DFT results

[r2SCAN+rVV10] wurtzite-phase Al0.67Sc0.33N(0001) capacitor with SrO-terminated SrIrO3(001) top and bottom electrodes shorted together, 8 cation planes thick, ordered alloy with zigzag chains of the rarer cation, cubic perovskite SrIrO3 strained to fit the film, single domain, polarity named as it started, at the interface that the polarization points toward (remark: not checked against measurements; the electrode is strained by up to 5.1%; the film didn't stay uniform, so its phase and any polarization are only the starting ones; an electrode reconstructed; an interface reacted): areal density of contacts from the film's N to the electrode's Sr = 1.2 per nm², shortest length of contacts from the film's N to the electrode's Sr = 3.03 Å, mean length of contacts from the film's N to the electrode's Sr = 3.03 Å, areal density of contacts from the film's Al to the electrode's Sr = 12.1 per nm², shortest length of contacts from the film's Al to the electrode's Sr = 3.17 Å, mean length of contacts from the film's Al to the electrode's Sr = 3.41 Å